Calculated properties

Formula  Symmetry  Case  Method  Result  experimental value
Li2NbN2F  P-3m1  -  DFT-r2SCAN  shear elastic modulus 83 GPa; Young's modulus (Y) 203 GPa  -
Cu3ZnO4  P-43n  -  r2SCAN+rVV10  magnetic moment 0.0 Bohr magnetons per atom  -
α-germanium monotelluride  -  treated as non-magnetic  r2SCAN+rVV10  theoretical lowest direct bandgap 0.72 eV  -
PNSe  Pca21  treated as non-magnetic  r2SCAN+rVV10  theoretical Eg 1.6 eV  -
ThCo3  Cmcm  -  DFT-r2SCAN  formation energy 0.1 eV atom⁻¹  -
Fe5O8  P43212  -  DFT-HSE06  atomic volume 11 A^3/atom  -
CdZnSb2  P21/m  -  DFT-r2SCAN  formation energy 0.0 eV atom⁻¹  -
Na2MgSc2Te5  P3m1  -  r2SCAN+rVV10  formation energy -1.3 eV atom⁻¹  -
Mg2Sc3TiS8  R-3m  -  DFT-HSE06  formation energy -1.9 eV atom⁻¹  -
SbAsTe2Se  Pnma  -  r2SCAN+rVV10  theoretical density 5.88 g/cm^3; energy relative to competing phases 17 meV per atom; atomization energy per atom 2.82 eV atom⁻¹  -
NiAgZnBi2  P1  -  r2SCAN+rVV10  magnetic moment 0.0 Bohr magnetons per atom  -
Cu5RuO4  P21/m  -  DFT-r2SCAN  atomic volume 12 A^3/atom  -
TcMn2C  Pnma  -  DFT-r2SCAN  magnetic moment 0.0 Bohr magnetons per atom  -
bilayer Ruddlesden-Popper Sr3Mo2O7  -  -  DFT-r2SCAN  magnitude of the largest tight-binding hopping matrix element of the frontier d bands 0.424 eV; frontier d-level spread 0.02 eV  -
WMn2Fe2Ge  Amm2  -  r2SCAN+rVV10  maximum local magnetic moment 3.66 μ_B; μ_0M_s 0.00 T; spin polarization ratio at the Fermi energy (absolute value) 0.00 %; magnetic energy difference ΔE = E_other − EFM (lowest-energy other order) -9 meV per magnetic atom  -
LaCr3Sn  P21/m  -  DFT-r2SCAN  atomic volume 21 A^3/atom  -
SrMgIn2O5  Pnnm  -  DFT-r2SCAN  formation energy -2.3 eV atom⁻¹  -
AlTiTaN4  Pmma  -  DFT-r2SCAN  magnetic moment 0.0 Bohr magnetons per atom  -
Na2Ti3F8  C2/m  -  r2SCAN+U  atomic volume 14 A^3/atom  -
SrTiF6  R-3  -  DFT-r2SCAN  magnetic moment 0.0 Bohr magnetons per atom  -
TiVAl4  P4/nmm  -  DFT-r2SCAN  shear elastic modulus 89 GPa; Young's modulus (Y) 217 GPa  -
rocksalt tin antimonide  -  -  r2SCAN+rVV10  theoretical density 7.02 g/cm^3; atomization energy per atom 3.14 eV atom⁻¹; total DOS at the Fermi energy 0.367 per eV per atom  density = 6.94 g/cm³ (B1)
Sc2SbTe3  P4mm  -  r2SCAN+rVV10  magnetic moment 0.0 Bohr magnetons per atom  -
chalcopyrite InAlAs2  I-42d  -  r2SCAN+rVV10  magnetic moment 0.0 Bohr magnetons per atom  -